- monoclinic HfO2, space group P21/c, with Ce substituted on 12.5% of the cation sublattice, in-plane cell vectors of the polar phase's (001) plane scaled by -2% biaxial strain, own orientation of lowest energy, one special quasi-random Hf28Ce4O64 cell: HSE06 on r²SCAN+rVV10 geometries (remark: not checked against measurements; the monoclinic phase is strongly distorted) computed band gap (counting any defect levels) 4.18 eV
- hydroxylated hexagonal La2O3(0001) with 10.0 × 10¹⁴ OH per cm², band of the bend of OH bonded to two La (mixed with the bend of OH bonded to three La; the 2nd highest in wavenumber of 3 such; one mode per cell) at the reacting site before the step O-H* + MoO2Cl2 → O-MoO2Cl* + HCl, simulation cell of 1.2 nm²: r²SCAN+rVV10 (remark: not checked against measurements; one of several forms of this termination) infrared intensity (per cell, field normal to the surface) 24 km/mol
- ferroelectric orthorhombic hafnia, substitutional C impurity at the O site (C(O)), O site in a shell of 4 Hf, mean radius 2.18 Å, charge states +6 and +5 with net moments of 0 μB and 1 μB respectively, the +5 state being metastable: DD-r²SCAN (remark: it has rearranged away from the named sites; one charge is never the lowest (negative U); an unsure charge correction; a lower structure may be missing; from an extrapolated curve; such barriers missed their lab check, and real ones can be far lower) classical capture barrier from the configuration-coordinate curves (electron capture at charge +6) 0.39 eV
- aluminum arsenide, vacancy-Si pair (V(As)–Si(Al)), global-minimum configuration found for each charge state: hybrid DFT (HSE06) (remark: the pair may not be bound; not checked against measurements) transition level above valence band (+2/0) 0.92 eV, pressure coefficient of the transition level's height above the valence band (+2/0) -75 meV/GPa, pressure coefficient of the transition level's depth below the conduction band (+2/0) 53 meV/GPa
- gallium(III) phosphide, substitutional Sr impurity at the Ga site (Sr(Ga)): hybrid DFT (HSE06) (remark: not checked against measurements) zero phonon line (electron capture at charge 0) 1.56 eV, relaxation energy (electron capture at charge 0) 0.37 eV, mean phonon energy (electron capture at charge 0) 28 meV, classical barrier to nonradiative capture (electron capture at charge 0) 0.98 eV, emission peak if radiative (electron capture at charge 0) 1.20 eV, emission width at 300 K (electron capture at charge 0) 0.34 eV
- Pd2Al3 in P-3m1, free-standing 1.2 nm diameter [2-1-10] nanowire, 30 atoms per repeat, as Al18Pd12, 300 K, current along the wire: PBEsol on rescaled r²SCAN geometries (remark: not checked against measurements) ballistic conductance 6.43 G₀, ballistic conductance per cross-sectional area 0.443 ×10¹⁵ S/m², ratio to the bulk's ballistic conductance per area 0.794, ratio to the bulk's conductivity (at the same constant relaxation time) 0.490
- N_O + H near the interface of amorphous Al2O3 on amorphous In3GaZn2O8, 6.9 Å into the a-In3GaZn2O8 from interface 1: hybrid DFT (HSE06) (remark: one site in one model; this method missed its lab check) isotropic N-14 hyperfine coupling of the atom with the most spin (charge state +1) 22.0 MHz
- LaCl3(10-10) surface, reaction La* + 3 Cl* + Hdmae(g) → La vacancy + LaCl2(dmae)(g) + HCl(g) (dmae = 2-dimethylaminoethoxide) at a top La atom (originally bonded to 8 Cl), cell area 1.96 nm²: r²SCAN+rVV10 (remark: this method missed its lab check on which materials etch) overall reaction energy per atom removed 4.57 eV
- gas-phase ion-pair formation e⁻ + Te(NHMe)(NEtMe) → Te(NHMe)⁻ + NEtMe⁺ (rearranged) + e⁻: B2GP-PLYP-D3(BJ)//ωB97X-D3(BJ) (remark: not checked against measurements) thermochemical threshold energy at 0 K 5.46 eV
- amorphous Ga-Zn-O with Ga:Zn = 1:2, Zn atom (bonded to 3 O; to 4 O without the defect; 2.37 Å from the defect) at an O vacancy (charge +2; the missing O was bonded to 1 Ga and 3 Zn; nearest metals Ga at 2.1 Å, Zn at 2.4 Å, Zn at 2.4 Å, Zn at 2.6 Å and Zn at 3.3 Å): LAK on r²SCAN geometries (remark: such values missed their lab check; a learned potential made the glass; includes a lasting rearrangement of the glass) quadrupole coupling C_Q of ⁶⁷Zn 60.3 MHz
- the reaction Ru(dmbd)(CO)3* → Ru(dmbd)(CO)2* + CO* on Al/Ru-terminated RuAl(110), dmbd: 2,3-dimethylbutadiene: harmonic transition-state theory on rev-vdW-DF2 (remark: this method missed its lab check on barriers) log10 of the forward rate constant in s⁻¹ (200 °C) 12.4, log10 of the forward rate constant in s⁻¹ (300 °C) 12.5, log10 of the forward rate constant in s⁻¹ (400 °C) 12.6, log10 of the backward rate constant in s⁻¹ (300 °C, per site at unit coverages) -0.2, log10 of the reaction probability per collision from the gas (300 °C) 0.0
- amorphous In-Ga-Zn oxide (In:Ga:Zn = 2:1:2), O atom (bonded to 2 In, 1 Ga and 1 Zn; 3.31 Å from the defect) at interstitial H (charge -1; as a hydroxyl; nearest metals Zn at 2.4 Å, Zn at 2.5 Å, In at 2.7 Å, In at 2.9 Å and In at 3.0 Å): LAK on r²SCAN geometries (remark: such values missed their lab check; a learned potential made the glass; it may ionize in a larger cell; metals trap two of the electrons, and in HSE06 such forms are almost never as stable as charge +1; includes a lasting rearrangement of the glass) quadrupole coupling C_Q of ¹⁷O -3.45 MHz